Relaxed structures from a DFT study of the etch step (*Ge)(*Si)SiF2 + H(g) → (*Ge)SiHF2 + *Si• (H• breaking the Si-Si back bond; once the site has reacted with 1 F2) on Si0.5Ge0.5(100)-(2×1), with one F on each dimer atom

They can include metastable forms, forms that only their symmetry keeps from distorting, and reference structures, such as a clean host or a free molecule. Many lattices were held, and may come from another functional. Learned potentials proposed many of the starting structures, and made any amorphous part.

A slab (10 F, 28 Ge, 17 H and 28 Si atoms, net moment 1 μB), relaxed in r2SCAN+rVV10 with the first 32 atoms held:
83
Lattice="11.0667 0 0 0 11.0667 0 0 0 22.5" pbc="T T F"
H 3.598 0.842 6.015
H 9.121 0.841 6.005
H 4.704 1.916 6.021
H 10.257 1.954 6.036
H 0.807 3.582 6.037
H 6.372 3.599 6.016
H 1.93 4.685 6.029
H 7.483 4.721 6.046
H 9.133 6.326 6.044
H 3.584 6.371 6
H 4.724 7.489 6.036
H 10.237 7.505 6.044
H 0.831 9.102 6.049
H 6.342 9.119 6.042
H 1.928 10.234 6.016
H 7.467 10.225 6.018
Ge 2.767 0 6.959
Ge 8.3 0 6.959
Si 0 2.767 6.959
Ge 5.533 2.767 6.959
Ge 2.767 5.533 6.959
Si 8.3 5.533 6.959
Si 0 8.3 6.959
Si 5.533 8.3 6.959
Si 1.383 1.383 8.343
Ge 6.917 1.383 8.343
Si 4.15 4.15 8.343
Ge 9.683 4.15 8.343
Si 1.383 6.917 8.343
Si 6.917 6.917 8.343
Ge 4.15 9.683 8.343
Ge 9.683 9.683 8.343
Si 5.532 0.011 9.728
Si 2.741 2.801 9.673
Si 0.057 5.513 9.701
Ge 5.53 5.532 9.728
Ge 2.747 8.279 9.748
Si 8.264 8.286 9.681
Ge 0.004 0.037 9.771
Ge 8.331 2.734 9.787
Ge 9.679 6.902 11.006
Ge 4.132 1.433 11.062
Si 1.381 4.12 11.101
Si 6.942 4.162 11.069
Si 1.401 9.699 11.088
Ge 6.898 9.656 11.118
Si 9.708 1.392 11.226
Ge 4.144 6.908 11.223
Si 8.274 5.527 12.376
Ge 11.046 8.329 12.424
Si 2.764 11.063 12.4
Si 0.058 2.764 12.531
Ge 5.572 2.848 12.487
Ge 2.711 5.466 12.615
Si 5.531 8.317 12.596
Ge 8.322 11.015 12.595
Si 7.002 6.9 13.749
Si 1.389 1.278 13.831
Ge 9.715 4.254 13.819
Si 4.094 9.74 13.84
Ge 6.795 1.316 13.935
Ge 4.189 4.137 14.049
Ge 1.298 6.946 13.967
Si 9.745 9.639 13.957
Ge 3.225 2.136 15.107
Ge 8.363 2.717 15.121
Ge 8.778 7.756 15.097
Ge 2.227 8.896 15.087
Si 0.466 10.611 15.124
Si 4.963 0.395 15.154
Si 10.534 6.038 15.184
F 4.56 7.033 15.505
F 9.554 1.598 15.772
Si 4.864 5.512 15.908
F 7.686 3.47 16.536
H 6.213 5.421 16.478
F 5.346 11.053 16.645
F 10.852 5.587 16.677
F 8.24 8.174 16.708
F 0.25 10.916 16.669
F 2.732 2.451 16.753
F 2.626 8.587 16.76
F 3.781 5.162 17.006

A slab (10 F, 28 Ge, 17 H and 28 Si atoms, net moment 1 μB), relaxed in r2SCAN+rVV10 with the first 32 atoms held:
83
Lattice="11.0667 0 0 0 11.0667 0 0 0 25" pbc="T T F"
H 3.598 0.842 6.015
H 9.121 0.841 6.005
H 4.704 1.916 6.021
H 10.257 1.954 6.036
H 0.807 3.582 6.037
H 6.372 3.599 6.016
H 1.93 4.685 6.029
H 7.483 4.721 6.046
H 9.133 6.326 6.044
H 3.584 6.371 6
H 4.724 7.489 6.036
H 10.237 7.505 6.044
H 0.831 9.102 6.049
H 6.342 9.119 6.042
H 1.928 10.234 6.016
H 7.467 10.225 6.018
Ge 2.767 0 6.959
Ge 8.3 0 6.959
Si 0 2.767 6.959
Ge 5.533 2.767 6.959
Ge 2.767 5.533 6.959
Si 8.3 5.533 6.959
Si 0 8.3 6.959
Si 5.533 8.3 6.959
Si 1.383 1.383 8.343
Ge 6.917 1.383 8.343
Si 4.15 4.15 8.343
Ge 9.683 4.15 8.343
Si 1.383 6.917 8.343
Si 6.917 6.917 8.343
Ge 4.15 9.683 8.343
Ge 9.683 9.683 8.343
Si 2.736 2.803 9.665
Si 0.026 5.528 9.721
Ge 5.534 5.534 9.733
Ge 2.752 8.282 9.747
Si 8.269 8.28 9.684
Si 5.547 11.057 9.71
Ge 0.003 0.042 9.77
Ge 8.333 2.745 9.791
Ge 4.114 1.383 11.006
Si 1.379 4.129 11.089
Si 6.923 4.148 11.08
Ge 9.614 6.879 11.07
Si 1.396 9.696 11.082
Ge 6.925 9.669 11.113
Si 9.719 1.406 11.226
Ge 4.169 6.932 11.223
Ge 5.539 2.782 12.422
Ge 11.047 8.323 12.412
Si 2.764 11.061 12.397
Si 0.069 2.78 12.534
Si 8.196 5.497 12.473
Ge 2.74 5.473 12.587
Si 5.57 8.348 12.594
Ge 8.345 11.031 12.597
Si 1.432 1.315 13.833
Ge 9.722 4.247 13.849
Si 4.123 9.765 13.835
Ge 6.8 1.327 13.916
Ge 1.324 6.943 13.93
Si 6.933 6.918 13.898
Si 9.801 9.68 13.946
Ge 4.215 4.097 13.966
Ge 3.274 2.169 15.137
Ge 8.372 2.699 15.135
Ge 8.853 7.809 15.078
Ge 2.262 8.886 15.054
Si 0.524 10.631 15.121
Si 4.992 0.41 15.171
Si 10.57 6.053 15.165
H 4.093 6.408 15.513
F 9.554 1.525 15.714
Si 5.523 6.675 15.773
F 5.597 8.168 16.317
F 7.748 3.406 16.587
F 5.386 0.011 16.658
F 10.901 5.628 16.662
F 8.407 8.16 16.733
F 2.698 8.482 16.702
F 0.314 10.922 16.669
F 2.733 2.535 16.756
F 6.056 5.682 16.871

A slab (10 F, 28 Ge, 17 H and 28 Si atoms, net moment 1 μB), relaxed in r2SCAN+rVV10 with the first 32 atoms held:
83
Lattice="11.0667 0 0 0 11.0667 0 0 0 25" pbc="T T F"
H 3.598 0.842 6.015
H 9.121 0.841 6.005
H 4.704 1.916 6.021
H 10.257 1.954 6.036
H 0.807 3.582 6.037
H 6.372 3.599 6.016
H 1.93 4.685 6.029
H 7.483 4.721 6.046
H 9.133 6.326 6.044
H 3.584 6.371 6
H 4.724 7.489 6.036
H 10.237 7.505 6.044
H 0.831 9.102 6.049
H 6.342 9.119 6.042
H 1.928 10.234 6.016
H 7.467 10.225 6.018
Ge 2.767 0 6.959
Ge 8.3 0 6.959
Si 0 2.767 6.959
Ge 5.533 2.767 6.959
Ge 2.767 5.533 6.959
Si 8.3 5.533 6.959
Si 0 8.3 6.959
Si 5.533 8.3 6.959
Si 1.383 1.383 8.343
Ge 6.917 1.383 8.343
Si 4.15 4.15 8.343
Ge 9.683 4.15 8.343
Si 1.383 6.917 8.343
Si 6.917 6.917 8.343
Ge 4.15 9.683 8.343
Ge 9.683 9.683 8.343
Si 5.534 0.011 9.726
Si 2.743 2.798 9.674
Si 0.056 5.511 9.697
Ge 5.53 5.532 9.733
Ge 2.746 8.279 9.747
Si 8.265 8.286 9.682
Ge 0.001 0.04 9.773
Ge 8.329 2.735 9.789
Ge 9.679 6.894 11.004
Ge 4.139 1.431 11.064
Si 1.373 4.114 11.096
Si 6.944 4.165 11.073
Si 1.402 9.701 11.086
Ge 6.903 9.664 11.118
Si 9.704 1.393 11.232
Ge 4.144 6.911 11.224
Si 8.274 5.526 12.385
Ge 11.043 8.327 12.414
Si 2.772 11.06 12.399
Si 0.052 2.764 12.538
Ge 5.582 2.845 12.491
Ge 2.701 5.465 12.599
Si 5.534 8.323 12.59
Ge 8.321 11.019 12.607
Si 7.01 6.92 13.738
Si 1.38 1.26 13.824
Ge 9.705 4.251 13.841
Si 4.098 9.734 13.843
Ge 6.796 1.323 13.96
Ge 4.16 4.118 14.022
Ge 1.29 6.94 13.951
Si 9.746 9.627 13.951
Ge 3.209 2.127 15.086
Ge 8.773 7.758 15.104
Ge 2.229 8.879 15.076
Si 0.468 10.591 15.114
Si 4.955 0.393 15.16
Ge 8.431 2.649 15.16
Si 10.532 6.041 15.186
F 9.689 1.439 15.47
F 4.621 6.946 15.606
Si 4.821 5.395 15.94
F 6.35 5.19 16.31
F 2.756 2.555 16.727
F 10.885 5.598 16.675
F 8.238 8.201 16.709
F 2.627 8.538 16.748
F 0.279 10.884 16.666
F 5.327 11.059 16.656
F 8.049 3.118 16.779
H 3.979 5.073 17.1

A slab (10 F, 28 Ge, 17 H and 28 Si atoms, net moment 1 μB), relaxed in r2SCAN+rVV10 with the first 32 atoms held:
83
Lattice="11.0667 0 0 0 11.0667 0 0 0 25" pbc="T T F"
H 3.598 0.842 6.015
H 9.121 0.841 6.006
H 4.704 1.916 6.021
H 10.257 1.954 6.036
H 0.807 3.582 6.037
H 6.372 3.599 6.017
H 1.93 4.685 6.029
H 7.483 4.721 6.046
H 9.133 6.326 6.044
H 3.584 6.371 6
H 4.724 7.488 6.036
H 10.237 7.505 6.044
H 0.831 9.102 6.049
H 6.342 9.119 6.042
H 1.928 10.234 6.017
H 7.467 10.225 6.018
Ge 2.767 0 6.959
Ge 8.3 0 6.959
Si 0 2.767 6.959
Ge 5.533 2.767 6.959
Ge 2.767 5.533 6.959
Si 8.3 5.533 6.959
Si 0 8.3 6.959
Si 5.533 8.3 6.959
Si 1.383 1.383 8.343
Ge 6.917 1.383 8.343
Si 4.15 4.15 8.343
Ge 9.683 4.15 8.343
Si 1.383 6.917 8.343
Si 6.917 6.917 8.343
Ge 4.15 9.683 8.343
Ge 9.683 9.683 8.343
Si 5.534 0.01 9.732
Si 2.742 2.799 9.675
Si 0.05 5.516 9.697
Ge 5.53 5.532 9.734
Ge 2.748 8.278 9.746
Si 8.262 8.289 9.685
Ge 0.002 0.038 9.769
Ge 8.326 2.738 9.787
Ge 9.675 6.901 11.008
Ge 4.141 1.439 11.072
Si 1.371 4.118 11.09
Si 6.951 4.172 11.075
Si 1.404 9.702 11.081
Ge 6.895 9.655 11.131
Si 9.703 1.39 11.222
Ge 4.139 6.906 11.224
Si 8.28 5.532 12.392
Ge 11.055 8.325 12.413
Si 2.775 11.053 12.399
Si 0.056 2.754 12.523
Ge 5.597 2.85 12.499
Ge 2.699 5.457 12.598
Si 5.537 8.297 12.608
Ge 8.327 11.017 12.602
Si 1.378 1.258 13.82
Ge 9.728 4.238 13.824
Si 6.976 6.864 13.785
Si 4.103 9.729 13.847
Si 9.734 9.61 13.944
Ge 6.82 1.318 13.961
Ge 4.175 4.133 14.025
Ge 1.29 6.937 13.956
Si 4.962 0.398 15.149
Ge 3.219 2.129 15.062
Ge 8.763 7.736 15.103
Ge 2.236 8.874 15.087
Si 0.456 10.585 15.101
Ge 8.218 2.89 15.159
Si 10.534 6.031 15.184
F 4.954 6.821 15.895
F 7.167 4.03 15.997
Si 4.36 5.351 16.086
F 2.803 5.576 16.34
F 9.1 2.111 16.437
F 0.158 10.997 16.61
F 5.325 0.01 16.652
F 2.816 2.577 16.714
F 10.85 5.587 16.679
F 8.277 8.193 16.72
F 2.673 8.566 16.753
H 4.978 4.705 17.245

A slab (10 F, 28 Ge, 17 H and 28 Si atoms, net moment 1 μB), relaxed in r2SCAN+rVV10 with the first 32 atoms held:
83
Lattice="11.0667 0 0 0 11.0667 0 0 0 25" pbc="T T F"
H 3.598 0.842 6.015
H 9.121 0.841 6.005
H 4.704 1.916 6.021
H 10.257 1.954 6.036
H 0.807 3.582 6.037
H 6.372 3.599 6.016
H 1.93 4.685 6.029
H 7.483 4.721 6.046
H 9.133 6.326 6.044
H 3.584 6.371 6
H 4.724 7.489 6.036
H 10.237 7.505 6.044
H 0.831 9.102 6.049
H 6.342 9.119 6.042
H 1.928 10.234 6.016
H 7.467 10.225 6.018
Ge 2.767 0 6.959
Ge 8.3 0 6.959
Si 0 2.767 6.959
Ge 5.533 2.767 6.959
Ge 2.767 5.533 6.959
Si 8.3 5.533 6.959
Si 0 8.3 6.959
Si 5.533 8.3 6.959
Si 1.383 1.383 8.343
Ge 6.917 1.383 8.343
Si 4.15 4.15 8.343
Ge 9.683 4.15 8.343
Si 1.383 6.917 8.343
Si 6.917 6.917 8.343
Ge 4.15 9.683 8.343
Ge 9.683 9.683 8.343
Si 5.533 0.01 9.728
Si 2.741 2.801 9.672
Si 0.057 5.513 9.701
Ge 5.528 5.533 9.732
Ge 2.746 8.28 9.749
Si 8.266 8.285 9.68
Ge 0.002 0.038 9.771
Ge 8.328 2.736 9.788
Ge 9.679 6.9 11.007
Ge 4.133 1.433 11.06
Si 1.382 4.12 11.1
Si 6.94 4.165 11.07
Si 1.399 9.701 11.089
Ge 6.901 9.655 11.117
Si 9.707 1.393 11.226
Ge 4.143 6.911 11.226
Si 8.273 5.527 12.378
Ge 11.046 8.327 12.425
Si 2.765 11.065 12.398
Si 0.058 2.764 12.528
Ge 5.571 2.848 12.485
Ge 2.71 5.465 12.615
Si 5.533 8.318 12.596
Ge 8.324 11.014 12.593
Si 1.39 1.28 13.829
Ge 9.715 4.251 13.819
Si 7.003 6.902 13.752
Si 4.095 9.741 13.837
Ge 6.795 1.314 13.929
Ge 4.188 4.135 14.047
Ge 1.296 6.944 13.966
Si 9.744 9.638 13.958
Ge 3.227 2.135 15.107
Ge 8.361 2.713 15.118
Ge 8.776 7.756 15.103
Ge 2.227 8.895 15.08
Si 0.467 10.61 15.119
Si 4.965 0.394 15.152
Si 10.532 6.036 15.184
F 4.552 7.032 15.497
F 9.545 1.601 15.79
Si 4.864 5.513 15.904
F 7.668 3.477 16.52
H 6.213 5.432 16.474
F 5.351 11.052 16.642
F 10.853 5.583 16.676
F 8.239 8.173 16.714
F 0.253 10.917 16.664
F 2.736 2.449 16.754
F 2.625 8.592 16.756
F 3.784 5.161 17.002

A slab (10 F, 28 Ge, 17 H and 28 Si atoms, net moment 1 μB), relaxed in r2SCAN+rVV10 with the first 32 atoms held:
83
Lattice="11.0667 0 0 0 11.0667 0 0 0 25" pbc="T T F"
H 3.598 0.842 6.015
H 9.121 0.841 6.005
H 4.704 1.916 6.021
H 10.257 1.954 6.036
H 0.807 3.582 6.037
H 6.372 3.599 6.016
H 1.93 4.685 6.029
H 7.483 4.721 6.046
H 9.133 6.326 6.044
H 3.584 6.371 6
H 4.724 7.489 6.036
H 10.237 7.505 6.044
H 0.831 9.102 6.049
H 6.342 9.119 6.042
H 1.928 10.234 6.016
H 7.467 10.225 6.018
Ge 2.767 0 6.959
Ge 8.3 0 6.959
Si 0 2.767 6.959
Ge 5.533 2.767 6.959
Ge 2.767 5.533 6.959
Si 8.3 5.533 6.959
Si 0 8.3 6.959
Si 5.533 8.3 6.959
Si 1.383 1.383 8.343
Ge 6.917 1.383 8.343
Si 4.15 4.15 8.343
Ge 9.683 4.15 8.343
Si 1.383 6.917 8.343
Si 6.917 6.917 8.343
Ge 4.15 9.683 8.343
Ge 9.683 9.683 8.343
Si 5.535 0.009 9.729
Si 2.743 2.798 9.671
Si 0.052 5.513 9.699
Ge 5.53 5.533 9.732
Ge 2.746 8.282 9.746
Si 8.268 8.283 9.682
Ge 0 0.041 9.771
Ge 8.329 2.738 9.791
Ge 9.675 6.895 11.013
Ge 4.141 1.437 11.062
Si 1.369 4.11 11.09
Si 6.945 4.169 11.075
Si 1.401 9.703 11.084
Ge 6.911 9.66 11.118
Si 9.706 1.395 11.231
Ge 4.14 6.91 11.22
Si 2.77 0 12.391
Si 8.271 5.526 12.398
Ge 11.049 8.327 12.416
Si 0.058 2.76 12.539
Ge 5.582 2.851 12.494
Ge 2.697 5.456 12.588
Si 5.54 8.316 12.587
Ge 8.328 11.019 12.607
Si 1.399 1.27 13.833
Ge 9.716 4.251 13.84
Si 6.995 6.904 13.77
Si 4.11 9.745 13.822
Ge 1.295 6.935 13.949
Ge 6.805 1.325 13.954
Ge 4.171 4.142 14.026
Si 9.756 9.629 13.955
Ge 3.23 2.144 15.108
Ge 8.779 7.759 15.114
Ge 2.252 8.877 15.055
Si 0.484 10.594 15.123
Si 4.965 0.397 15.155
Ge 8.429 2.661 15.154
Si 10.54 6.04 15.194
H 4.7 7.066 15.471
F 9.671 1.468 15.558
Si 4.723 5.631 15.823
F 6.088 5.276 16.539
F 5.337 11.035 16.643
F 7.962 3.228 16.717
F 10.882 5.596 16.682
F 8.254 8.223 16.714
F 2.751 8.497 16.692
F 0.294 10.876 16.675
F 2.745 2.479 16.753
F 3.538 5.375 16.837
